formula & space group & case & theory & remark & result \\
\hline
PdFe4Pt2 & Cm & - & SCAN+rVV10 & - & density of electronic states g(E) within roughly 0.4 eV on either side of the Fermi level 0.659 states/eV per atom; spin polarisation of the electronic states near the Fermi level -57.17 %; maximum local spin moment 3.128 μB \\
AgBC4N4 & P-43m & Hf substituting for Ag, 1 in 4 & r2SCAN+rVV10 & - & net magnetic moment of the simulation cell (spin only) 1 μB; maximum local spin moment 0.215 μB \\
TiTaRuCo & Pmmm & Fe substituting for Co, 1 in 8 & DFT-r2SCAN & - & substitutional energy 0.35 eV \\
AlHgSCl & P3m1, trigonal & point defect Ga_Hg, 1 in 9 & r2SCAN+D3(BJ) & - & calculated largest eigenvalue gap in the neighborhood of the Fermi level 1.384 eV; calculated energy gap between occupied and unoccupied states 0.000 eV \\
AlMg₂NaS₄(1 0 0) slab & I4̄2m, tetragonal & 6.0 Å film & DFT-PBEsol & - & calculated lowest direct band-gap energy E_dir 2.081 eV \\
Heusler AlNi₂V(1 1 0) slab & - & 10.1 Å film & DFT-HSE06 & - & WF 4.57 eV \\
AlV₄MgC₂ & P6̄m2, hexagonal & - & r2SCAN+rVV10+SOC & - & density of electronic states g(E) within roughly 0.4 eV on either side of the Fermi level 0.614 states/eV per atom \\
SnGeSi₄ & P3m1, trigonal & point defect P_Ge (next to 1 Ge and 3 Si), 1 in 6 & DFT-r2SCAN & - & density of electronic states g(E) within roughly 0.4 eV on either side of the Fermi level 0.176 states/eV per atom \\
Pb₂IrLiO₆ & R3, rhombohedral & point defect Pt_Li, 1 in 4 & DFT-r2SCAN & - & density of electronic states g(E) within roughly 0.4 eV on either side of the Fermi level 0.402 states/eV per atom \\
LaBSiO₅ & P3₁, trigonal & neutral point defect Heᵢ, 24-atom cell & DFT-r2SCAN & doubtful: the cells may differ in a second way, such as a distortion that only some of them made, so their differences needn't come from the stated change & maximum change in position of a host atom 0.396 Å \\
NiPtRh₂ & P4/mmm, tetragonal & point defect Cu_Ni, 1 in 8 & BEEF-vdW & doubtful: it includes the strain energy of another functional's geometry & substitutional energy 0.14 eV \\
ZrHf₃S₅Te₃ & P3m1, trigonal & neutral point defect Sᵢ, 48-atom cell & r2SCAN+D3(BJ)-ATM & - & density of electronic states g(E) within roughly 0.4 eV on either side of the Fermi level 0.185 states/eV per atom \\